1. Ta₆FeAs₂ (space group P6̄2m): r2SCAN elastic shear modulus 90.6 GPa, modulus of elasticity 239 GPa, Poisson ratio 0.32, D_calc 14.6 g cm⁻³, B 216 GPa, A^U 0.02
2. ZnGaAlSe₄ (space group I4̄): r2SCAN elastic shear modulus 27.8 GPa, modulus of elasticity 69.0 GPa, Poisson ratio 0.24, D_calc 4.69 g cm⁻³, B 44.8 GPa, A^U 0.84
3. LaScW₂C₃ (space group Cm): r2SCAN elastic shear modulus 89.5 GPa, modulus of elasticity 226 GPa, Poisson ratio 0.26, D_calc 9.31 g cm⁻³, B 153 GPa, A^U 0.42
4. FeNb2Se6 (space group C2/m): r2SCAN+rVV10 elastic shear modulus 18.5 GPa, modulus of elasticity 48.0 GPa, Poisson ratio 0.30, D_calc 6.01 g cm⁻³, B 32.2 GPa, A^U 5.8
5. IrSi₃P₃ (space group P1): r2SCAN elastic shear modulus 103 GPa, modulus of elasticity 251 GPa, Poisson ratio 0.21, D_calc 5.25 g cm⁻³, B 145 GPa, A^U 0.64
6. YNb₂Ga₄ (space group I4/mmm): r2SCAN elastic shear modulus 75.4 GPa, modulus of elasticity 189 GPa, Poisson ratio 0.25, D_calc 7.32 g cm⁻³, B 126 GPa, A^U 0.39
7. NaNO₂ (space group Imm2): r2SCAN elastic shear modulus 13.0 GPa, modulus of elasticity 34.1 GPa, Poisson ratio 0.31, D_calc 2.21 g cm⁻³, B 28.6 GPa, A^U 2.2; vs experiment: density = 2.168 g/cm³ (body-centered orthorhombic), bulk modulus = 21.9 GPa (single crystal, diamond-anvil single-crystal XRD)
8. Ba3Rh7P2 (space group R-3m): r2SCAN elastic shear modulus 40.6 GPa, modulus of elasticity 107 GPa, Poisson ratio 0.31, D_calc 8.58 g cm⁻³, B 94.5 GPa, A^U 0.39
9. TbScGe (space group I4/mmm): r2SCAN elastic shear modulus 53.0 GPa, modulus of elasticity 129 GPa, Poisson ratio 0.22, D_calc 6.57 g cm⁻³, B 75.9 GPa, A^U 0.20
10. C₃H₉Al₃NO₁₄P₃ (space group Cc): r2SCAN+rVV10 elastic shear modulus 28.8 GPa, modulus of elasticity 70.3 GPa, Poisson ratio 0.22, D_calc 2.22 g cm⁻³, B 41.1 GPa, A^U 0.12
11. ZrPdCuAl (space group P6̄m2): r2SCAN elastic shear modulus 61.3 GPa, modulus of elasticity 162 GPa, Poisson ratio 0.32, D_calc 7.36 g cm⁻³, B 147 GPa, A^U 0.09
12. Mg₃In₂Sn₆ (space group P1̄): r2SCAN elastic shear modulus 6.5 GPa, modulus of elasticity 18.5 GPa, Poisson ratio 0.43, D_calc 6.00 g cm⁻³, B 39.5 GPa, A^U 2.2